Calculated properties

[r²SCAN] B substituting for Si at the Σ5 (310)[001] symmetric tilt grain boundary in fluorite CoSi2, solute coverage 1.12 atoms/nm² (remark: not checked against measurements; a lower structure may exist): E_seg at the most stable site vs. the same site type in bulk CoSi2 (negative if bound) = -1.99 eV
[r²SCAN] non-crystalline In–Ga–Zn oxide with [In]:[Ga]:[Zn] = 3:2:1, O atom (bonded to 2 In and 1 Zn; 2.58 Å from the defect) at interstitial H (charge +1; as a hydroxyl; nearest metals In at 2.6 Å, Ga at 2.6 Å, In at 2.8 Å, In at 3.1 Å and In at 3.1 Å) (remark: such values missed their lab check; a learned potential made the glass; includes a lasting rearrangement of the glass): NQCC C_Q for ¹⁷O = 5.64 MHz, quadrupolar asymmetry = 0.75
[HISS] bixbyite In2O3 (Ia-3), vacancy of In, on the In site with 6 O neighbours at a mean 2.19 Å, net spin 1 μB at charge 0 and 0 μB at charge -1 (remark: one charge is never the lowest (negative U); the host also self-traps holes; such values missed their lab check): PL band width W(0 K) for hole capture by the -1 state = 0.55 eV
[r2SCAN+rVV10] free-standing (010) slab of polar orthorhombic (Pca21) Hf0.5Zr0.5O2 with 7 cation layers, spontaneous polarization along c, Hf/Zr/Hf/Zr plane sequence, bare slab (remark: this method missed its lab check): (d_1,2 − d_bulk)/d_bulk for cation planes numbered from the face with higher E_vac = -1.1 %, (d_2,3 − d_bulk)/d_bulk for cation planes numbered from the face with higher E_vac = 8.3 %, (d_3,4 − d_bulk)/d_bulk for cation planes numbered from the face with higher E_vac = -0.4 %, (d_4,5 − d_bulk)/d_bulk for cation planes numbered from the face with higher E_vac = -0.2 %, (d_5,6 − d_bulk)/d_bulk for cation planes numbered from the face with higher E_vac = 0.4 %, (d_6,7 − d_bulk)/d_bulk for cation planes numbered from the face with higher E_vac = -3.1 %
[HSE06 on r2SCAN+rVV10 geometries] polar orthorhombic (Pca21) ZrO2 with Al on 6.25% of the cation sites and compensating vacancies on 1.56% of the O sites, Zr30Al2O63 SQS (one configuration), (111) film strained biaxially by 0%, collective polarization reversal, anions crossing the cation planes, Pbcm-mediated (remark: not checked against measurements): polarisation switching barrier = 161.9 meV per formula unit
[PBEsol on r2SCAN+rVV10 geometries] tetragonal PbTiO3 with Ta replacing Ti at the 180° domain wall on (100), a and b constrained to SrTiO3 substrate values, total defect charge q = +1, defect at x, y, z = (0.5, 0.5, 0.5) in the non-polar parent phase cell, one per 65 Å² of wall area, no bowing or kinks during wall motion (remark: not checked against measurements): Eb of the pristine domain wall (same wall area) = 0.317 eV
[DD-r2SCAN] alpha-alumina (#167), H interstitial defect, most stable configuration of each charge state (remark: not checked against measurements): lowest eigenvalue of the elastic dipole tensor in charge state +1, with the Fermi level at the VBM (positive for lattice expansion) = -0.9 eV, second-largest principal value of the elastic dipole tensor Pij at q = +1 with the Fermi level at the valence band edge (positive sign for expansion) = 3.5 eV, maximum eigenvalue of the elastic dipole tensor Pij for q = +1 and EF = E_VBM (positive = expansive) = 12.2 eV
[HSE06 on r2SCAN+rVV10 geometries] polar orthorhombic (Pca21) ZrO2 with Ca on 9.38% of the cation sites and compensating vacancies on 4.69% of the O sites, unstressed, disorder represented by a single Zr29Ca3O61 quasirandom cell (remark: not checked against measurements; the polar phase is strongly distorted): calculated electronic band gap (counting any defect levels) = 5.03 eV
[PBEsol ΔSCF on r2SCAN+rVV10 geometries] SiO2 (amorphous, 4.1 surface OH per nm²), C atom (in a molecule with no bond to the surface; bonded to 3 H and C) of intact adsorbed BuNH2, at a coverage of 0.69/nm² (remark: not checked against measurements; one small patch, and a learned potential made the glass; the surface is metastable, as it has a lower form): core-level C 1s binding-energy shift (relative to C bonded to 3 H and C in gaseous BuNH2) = -1.14 eV
[one-shot HSE06 on r2SCAN+rVV10 orbitals and geometries] free-standing HfO2 slab (parent phase: monoclinic P21/c, orientation: (100), cation layers: 6), with 3 adsorbed H2O per face in a 27 Å² surface unit cell (remark: not checked against measurements; some molecules are loosely bound and turn easily; sensitive to the arrangement of H; the k-mesh can miss a band edge): EA (bulk band edge, higher-vacuum-level surface) = 2.72 eV, E_vac − E_CBM(bulk) at the face with the lower vacuum level = 1.48 eV
[HSE06 on r2SCAN+rVV10 geometries] monoclinic (P21/c) ZrO2 with Gd on 18.8% of the cation sites and compensating vacancies on 4.69% of the O sites, stress-free, one quasi-random Zr26Gd6O61 cell (remark: not checked against measurements; 4f levels left out): calculated electronic band gap (counting any defect levels) = 5.19 eV
[r2SCAN ΔSCF] zinc-blende GaAs (F-43m), Zr on Ga's site, charge +1, atom: Ga with 4 As at 2.44 to 2.48 Å, 4.1 Å from the defect (remark: such values missed their lab check, which had only other elements; one k-point can split like atoms by about 0.3 eV): Ga 2p core-level shift (CLS) referenced to the ideal bulk crystal = 0.27 eV, initial-state contribution to the Ga 2p core-level shift relative to the perfect crystal = 0.28 eV, ΔEB(Ga 2p) due to final-state effects (vs. the pristine host) = -0.01 eV
[RPBE//r2SCAN+rVV10] otherwise H-covered Ge(110), reaction SiH2Cl* → SiH* + HCl(g) (elimination from an adsorbed fragment; the group's Cl leaves with one of its own H atoms) at two bonded surface atoms (Ge-SiH2Cl and Ge-H), 1.36 nm² cell (remark: not checked against measurements): activation energy = 2.29 eV, barrier for the back reaction of the adsorbed products = 0.19 eV, overall barrier height, largest energy difference between any state and a later, higher one, counting desorption = 2.29 eV
[LAK on r2SCAN geometries] non-crystalline InGaZnO4, Ga atom (bonded to 5 O; 3.43 Å from the defect) at an O vacancy (charge 0; the missing O was bonded to 1 In, 1 Ga and 1 Zn; nearest metals In at 1.6 Å, Ga at 1.6 Å, Zn at 2.7 Å, Zn at 3.1 Å and Ga at 3.4 Å) (remark: such values missed their lab check; a learned potential made the glass; the sign means little, as η is near 1): ⁷¹Ga NMR quadrupolar coupling parameter C_Q = 10.6 MHz
[optB86b-vdW on r2SCAN geometries] osmium (#194), vacancy-mediated Co diffusion, substitutional on the Os site, paired with V_Os: m_Co, lowest-energy state = 0.0 μB
[HSE06 ΔSCF] nitrided SiO2 on the 4H-SiC{0001} faces, C atom (bonded to 4 Si at 1.82 to 2.01 Å; 1.8 Å from the defect's centre; 1.2 Å into the 4H-SiC from the interface at the Si face (0001) of 4H-SiC) at a Si dangling bond (backed by three C) (charge +1; 1.1 Å into the 4H-SiC from the interface at the Si face (0001) of 4H-SiC) in a stack (remark: atoms' shifts narrowly missed their lab check; one small model of the interface): C 1s binding energy shift with respect to the same atom without the defect = 1.02 eV
[HSE06 on r2SCAN+rVV10 geometries] polar orthorhombic (Pca21) ZrO2 with Ca on 3.12% of the cation sites and compensating vacancies on 1.56% of the O sites, 0 GPa, one Zr31CaO63 quasirandom supercell, lowest of the unconstrained ferroelectric switching paths found, 32 formula units: calculated electronic band gap (at the transition state) = 5.45 eV
[r2SCAN-D4//ωB97X-D3(BJ)] the gas-phase abstraction Ir(EtCp)(chd) + CH3 → Ir(cyclo[CH2CHCHCHCHCH])(EtCp) + CH4, chd: 1,3-cyclohexadiene (remark: the same calculation in ωB97M-V missed its lab check on activation energies): Δ‡H at 298 K (doublet PES, referenced to separated reactants) = 18.0 kJ/mol
[RPBE + a wind-force scattering model] Ag (Fm-3m), jump of one solute Cu atom into a neighboring Ag vacancy, 2.9 Å jump with fractional vector 0, 0.5, 0.5 (remark: the same calculation in r2SCAN missed its lab check): wind effective charge–resistivity product K for current along the hop direction (negative if the atom is pushed with the electrons) = -103 μΩ·cm
[ωB97M-V/C-PCM//B3LYP-D4] HF-promoted aqueous-phase hydrolysis of the Si-O linkage in the SiF3-OSiH3 cluster representing SiO2, 3 additional explicit water molecules, 1 M etchant, associative mechanism (remark: this method missed its lab check; the change with temperature is unreliable): log10 of the pseudo-first-order Eyring rate constant per bond in s⁻¹ at 80 °C and 1 mol/L etchant = 3.2
[transition-state theory on optB88-vdW//r2SCAN+rVV10] TiN(100) (clean surface), reaction Ru(EtCp)(dmpd) → Ru(EtCp)* + dmpd* (Ru(EtCp)(dmpd) = (2,4-dimethylpentadienyl)(ethylcyclopentadienyl)ruthenium) at a full inhibitor layer of pyridine (bound by pyridine → C5H4N* + ½ H2; 4.5 per nm²), less one molecule per cell,, lateral cell area 1.78 nm², under 10 Pa of gas (remark: not checked against measurements; a structure isn't fully relaxed; from a constrained structure, not a true saddle; its electronic state is in doubt; with estimated vibrations): log10 of the surface reaction rate constant relative to the adsorbed state, k in s⁻¹, T = 250 °C = -55.1
[r2SCAN + T-matrix and Boltzmann transport] beta-silicon nitride, substitutional Sn impurity at the Si site, q = -2, Sn relaxed into a vacancy–Sn_i-like complex, phonon–electron scattering omitted, n_def = 1 × 10^20 cm^-3, directional avg. (remark: this method missed its lab check on dopants that give free carriers; the defect's scattering is probably a little low; this method makes the pure crystal's conductivity far too high): κ_lat at 300 K with boundary scattering (L = 20 nm) = 15.8 W/m·K, κ_lat at 300 K with boundary scattering (L = 100 nm) = 27.3 W/m·K, κ_lat at 300 K with boundary scattering (L = 1000 nm) = 40.8 W/m·K
[ωB97M(2)//PBE0-D3(BJ)] gas-phase reaction TiCl3(OCH2CF3) → TiCl3 + OCH2CF3 (remark: not checked against measurements): enthalpy of bond dissociation at 298 K = 396.2 kJ/mol
[r2SCAN-D4//ωB97X-D3(BJ)] gas-phase dissociative electron attachment e⁻ + GeH2Me → GeH2 + CH3⁻ (remark: not checked against measurements): thermodynamic threshold (T = 0 K) = 2.32 eV
[DD-RSH-CAM] cubic Y2O3 (Ia-3), interstitial Al (remark: a lower state may be missing; the carriers may be the host's own; a charge may not be stable; the host's gap may be too wide; this method missed its lab check): (0/-1) acceptor level above the valence band = 6.15 eV, (0/-1) acceptor level below the conduction band = 0.93 eV
[ωB97M-V//ωB97X-D3(BJ)] the gas-phase oxidative addition RhCl(PF3) + CH4 → RhH(CH3)Cl(PF3) (remark: this method missed its lab check on activation energies): activation enthalpy at 298 K relative to the separated reactants on the triplet surface = 104.4 kJ/mol
[LAK + defect scattering theory] Hf2Si (I4/mcm), Si on Hf's site (remark: not checked against measurements): Tr(Δρ0)/(3c) (c → 0) = 24.6 μΩ cm per at.%
[LDA] Sn-alloyed polar Pca2₁ HfO2 with Sn on 6.25% of cation sites, (111) layer biaxially strained by +2%, one Hf30Sn2O64 quasirandom cell, no configurational averaging (remark: not checked against measurements): one third of the trace of the static dielectric tensor at fixed strain = 23.2, through-thickness static dielectric constant at fixed strain = 21.3, ε∞ (mean) = 5.14, static dielectric constant along the long a axis at fixed strain = 19.7, static dielectric constant along b at fixed strain = 25.5, static relative permittivity εr along the polar c-axis at constant strain = 24.4
[r²SCAN] RhAl (Pm-3m), free-standing 1.05 nm thick (110) film, 5 atomic layers, with 8 N atoms/nm² adsorbed in an ordered layer on the top face (remark: magnetic here, unlike the bulk, perhaps spuriously; the adsorbed layer is unstable against desorbing as molecules): separation of atomic planes 1 and 2 from the top after relaxation = 2.222 Å, separation of atomic planes 2 and 3 from the top after relaxation = 2.079 Å, separation of atomic planes 3 and 4 from the top after relaxation = 2.104 Å
[GGA-PBEsol] a single Cu adatom on two layers of pseudomorphic Co on Cu(111) (remark: the added element's arrangement is assumed): nearest-neighbor Co distance at the saddle point of the minimum-barrier hop = 2.30 Å, hTS of the easiest hop (zero at the clean surface's outermost atom) = 1.84 Å, net atomic charge from Bader analysis at the saddle of the easiest hop = 0.01 e, magnitude of the adatom's Hirshfeld spin moment at the transition state of the lowest-barrier hop = 0.06 μB
[scalar-relativistic r2SCAN] an isolated pair of neutral Si and Kr atoms, lowest electronic state found, the interaction energy over the bare nuclei's repulsion (remark: not checked against measurements): interatomic screening function at 1.1 Å separation = 0.0111, interatomic screening function at 1.2 Å separation = 0.00830, interatomic screening function at 1.3 Å separation = 0.00610, interatomic screening function at 1.4 Å separation = 0.00444, interatomic screening function at 1.5 Å separation = 0.00320, interatomic screening function at 1.6 Å separation = 0.00230
[ωB97X-D3(BJ)] the gas-phase oxygen transfer CoCp(CO) + N2O → CoOCp(CO) + N2: transition-state entropy at 298 K and 1 bar (relative to the separated reactants, triplet path, step 1 of 2) = -154.5 J/(mol K), zero-point contribution to the transition-state enthalpy (relative to the separated reactants, triplet path, step 1 of 2) = -1.2 kJ/mol